Calculated properties

| formula | symmetry | case | theory | remark | ΔE$_{sub}$ [eV] |
|---|---|---|---|---|---|
| C40 tungsten disilicide | - | substitutional gold impurity at the silicon site (Au$_{\mathrm{Si}}$), 1 out of 18 | r²SCAN+rVV10 | doubtful: it includes the strain energy of another functional's geometry | 1.58 |
| InAsS4 | I-4 | Zn substituting for In, 1 in 5 | vdW-DF-C09 | doubtful: it includes the strain energy of another functional's geometry | 0.83 |
| Ga$_{2}$YSb | P4/mmm | substitutional germanium impurity at the antimony site (Ge$_{\mathrm{Sb}}$), 1 out of 8 | PBEsol | - | 0.08 |
| α-TeO2 | P41212 | W substituting for Te, 1 in 8 | HSE06 | doubtful | -0.89 |
| Au$_{2}$Nb | P6/mmm | substitutional nickel impurity at the gold site (Ni$_{\mathrm{Au}}$), 1 out of 18 | PBEsol | - | -0.24 |
| geikielite (magnesium titanate) | - | substitutional iridium impurity at the titanium site (Ir$_{\mathrm{Ti}}$), 1 out of 8 | HSE06 | doubtful: it includes the strain energy of another functional's geometry | 8.49 |
| HgAg$_{4}$Ge$_{2}$S$_{7}$ | Cc | substitutional manganese impurity at the silver site (Mn$_{\mathrm{Ag}}$) (site 2 of 4), 1 out of 8 | HSE06 | - | -0.86 |
| Ca2Ir5B4 | Fmmm | Au substituting for Ir (site 3 of 3), 1 in 15 | optB88-vdW | doubtful: it includes the strain energy of another functional's geometry | 1.59 |
| Hf5TiC3N3 | P3m1 | B substituting for C (site 1 of 3), 1 in 9 | r²SCAN | - | 0.96 |
| RbCrC2O6 | R-3 | Ge substituting for C, 1 in 8 | LDA | doubtful: it includes the strain energy of another functional's geometry | 0.77 |
| Co$_{2}$La$_{3}$Ge$_{4}$ | C2/m | substitutional arsenic impurity at the germanium site (As$_{\mathrm{Ge}}$) (3-fold site), 1 out of 12 | PBEsol | - | -0.69 |
| VCu$_{2}$RbS$_{4}$ | Ama2 | substitutional thallium impurity at the rubidium site (Tl$_{\mathrm{Rb}}$), 1 out of 4 | r²SCAN | - | 2.09 |
| RhTeBr | P3m1 | substitutional palladium impurity at the rhodium site (Pd$_{\mathrm{Rh}}$), 1 out of 9 | LDA | doubtful: it includes the strain energy of another functional's geometry | 0.40 |
| cadmium diarsenide (CdAs$_{2}$) | I4$_{1}$22 | substitutional magnesium impurity at the cadmium site (Mg$_{\mathrm{Cd}}$), 1 out of 8 | PBEsol | - | -0.77 |
| Nb$_{5}$Te$_{4}$ | I4/m | substitutional bismuth impurity at the niobium site (Bi$_{\mathrm{Nb}}$) (12-fold site), 1 out of 15 | PBEsol | - | 2.75 |
| InFe$_{4}$Ti | F$\bar{4}$3m | substitutional tantalum impurity at the titanium site (Ta$_{\mathrm{Ti}}$), 1 out of 4 | MACE-MPA-0 (machine-learned potential) | - | 0.36 |
| TiWTa$_{4}$C$_{6}$ | P3m1 | substitutional zirconium impurity at the tantalum site (Zr$_{\mathrm{Ta}}$) (site 2 of 4), 1 out of 16 | r²SCAN | - | -0.52 |
| Ge7Si | Pm | P substituting for Ge (site 7 of 7), 1 in 28 | r²SCAN+rVV10 | - | 0.53 |
| SnPtHf$_{6}$ | Pm$\bar{3}$ | substitutional iridium impurity at the platinum site (Ir$_{\mathrm{Pt}}$), 1 out of 4 | GAM | - | 0.37 |
| ZnCd$_{2}$Se$_{3}$ | Imm2 | substitutional bromine impurity at the selenium site (Br$_{\mathrm{Se}}$) (next to 2 Cd and 2 Zn), 1 out of 15 | r²SCAN | - | 0.99 |
| calcium monophosphide (CaP) | P$\bar{6}$2m | substitutional arsenic impurity at the phosphorus site (As$_{\mathrm{P}}$) (site 2 of 2), 1 out of 36 | PET-OMat-S (machine-learned potential) | - | 0.11 |
| hexagonal hafnium diboride | - | substitutional rhodium impurity at the hafnium site (Rh$_{\mathrm{Hf}}$), 1 out of 8 | r²SCAN+rVV10 | - | 4.48 |
| Nb$_{2}$HfC$_{2}$ | C2/m | substitutional yttrium impurity at the hafnium site (Y$_{\mathrm{Hf}}$), 1 out of 7 | LDA | doubtful: it includes the strain energy of another functional's geometry | 1.11 |
| La2O | P4/mmm | C substituting for O, 1 in 8 | BEEF-vdW | doubtful: it includes the strain energy of another functional's geometry | 5.44 |
| AuMg$_{2}$Ba | R3m | substitutional cadmium impurity at the gold site (Cd$_{\mathrm{Au}}$), 1 out of 8 | r²SCAN | doubtful | 1.23 |
| W2RuSe4 | P-1 | Br substituting for Se (site 3 of 4), 1 in 16 | optB88-vdW | doubtful: it includes the strain energy of another functional's geometry | 0.30 |
| Al$_{2}$Ag$_{3}$La | P6/mmm | substitutional indium impurity at the aluminum site (In$_{\mathrm{Al}}$), 1 out of 12 | r²SCAN | - | 0.19 |
| Ga$_{5}$In$_{2}$P$_{4}$As$_{3}$ | Cm | substitutional tin impurity at the gallium site (Sn$_{\mathrm{Ga}}$) (site 2 of 5), 1 out of 10 | r²SCAN | doubtful | 1.75 |
| TiRuSi | Pnma | As substituting for Si, 1 in 8 | optB88-vdW | doubtful: it includes the strain energy of another functional's geometry | 0.14 |
| ZnAg$_{4}$Sr | P3m1 | substitutional yttrium impurity at the strontium site (Y$_{\mathrm{Sr}}$), 1 out of 9 | HSE06 | - | 0.21 |
| sulfur trioxide (SO$_{3}$) | P2$_{1}$/c | substitutional selenium impurity at the sulfur site (Se$_{\mathrm{S}}$), 1 out of 8 | OFR2 | doubtful: it includes the strain energy of another functional's geometry | 2.76 |
| Mo$_{3}$K$_{2}$As$_{3}$ | P$\bar{6}$m2 | substitutional phosphorus impurity at the arsenic site (P$_{\mathrm{As}}$) (site 1 of 2), 1 out of 12 | r²SCAN+D3(BJ) | - | -0.13 |